C₁₈H₁₀F₂N₂O₄ (space group P2₁/c) by rVV10 => density ρ 1.689 g/cm^3, mean nearest-neighbour (NN) spacing 1.185 Å, lattice parameter along the a axis 12.01 Å, lattice constant b 3.691 Å, unit-cell edge length c 17.88 Å, lattice parameter β (conventional cell) 117.8 degrees
YRh2Al2 (space group I4/mmm) by r²SCAN => density ρ 6.553 g/cm^3, mean nearest-neighbour (NN) spacing 2.608 Å, lattice parameter along the a axis 3.943 Å, unit-cell edge length c 11.36 Å, ⟨d⟩ from the Rh site to its 5 NNs 2.520 Å
CuPt-ordered In₀.₅Ga₀.₅As (space group R3m) by r²SCAN => density ρ 5.417 g/cm^3, mean nearest-neighbour (NN) spacing 2.503 Å, lattice parameter along the a axis 4.164 Å, unit-cell edge length c 20.48 Å, shortest Ga–X distance (X any atom) 2.448 Å
CsLaCdCl₆ (space group P312) by HSE06 => density ρ 2.919 g/cm^3, mean nearest-neighbour (NN) spacing 2.773 Å, lattice parameter along the a axis 7.155 Å, unit-cell edge length c 7.658 Å, ⟨d⟩ from the La site to its 6 NNs 2.796 Å